formula, space group, system, functional, remark, ¹⁷⁷Hf A-tensor eigenvalue of smallest magnitude [MHz], ¹⁷⁷Hf A-tensor eigenvalue of intermediate magnitude [MHz], principal component of A(¹⁷⁷Hf) with the largest absolute value [MHz]
HZO, Pc, "N–vacancy defect pair (N_O–V_O), polar orthorhombic phase, Hf and Zr in alternate (001) planes, charge 0, spin 1/2, on the O site with 1 Hf and 2 Zr at a mean 2.11 Å and the O site with 2 Hf and 2 Zr at a mean 2.19 Å, about C1 symmetry, nucleus: Hf with 6 O at 2.06 to 2.27 Å and 1 N at 2.15 Å, 6.1 Å from the atom with the most spin", HSE06, the isotropic part lacks core polarization, 23.8, 24.7, 26.9
monoclinic hafnium oxide, P2_1/c, "Mg–N defect pair (Mg_Hf–N_O), charge +2, spin 1/2, on the O site with 3 Hf at a mean 2.08 Å, about C1 symmetry, nucleus: Hf with 7 O at 2.04 to 2.25 Å, 3.06 Å from the atom with the most spin", HSE06, the isotropic part lacks core polarization, 23.1, 23.3, 32.4